DFT results

With r2SCAN+rVV10, we obtain for a Ga atom (in C2H6Ga; bonded to 2 C, and to Ge of the surface) of reacted GaMe3 (split into C2H6Ga (on Ge) and CH3 (on Si)) on bare Si0.5Ge0.5(100), with buckled dimers (p(2×2)) (coverage 0.82 per nm²) (remark: one random arrangement of the alloy; other products may be lower) a d(Ga–C) of 1.96 angstrom, a Ga–Ge bond length to the surface of 2.41 angstrom and a height above the topmost non-hydrogen atom of the adsorbate-free surface of 1.5 angstrom.